Simulation summary

Q: What does EAM (force field) give for ordered W0.5Mo0.5 (space group Cmm2) (under biaxial strain of +3% in the (001) plane, other dimensions fixed)?
A: The energy difference ΔE with respect to the unstrained lattice is 54.92 meV atom⁻¹ and the average in-plane stress (σxx + σyy)/2 (tensile > 0) is 17.30 GPa.

Q: What does DFT (PBEsol) give for the rubidium erbium sulfide RbErS2 (space group R-3m) (at 4 GPa)?
A: The volumetric change is -7.315 %.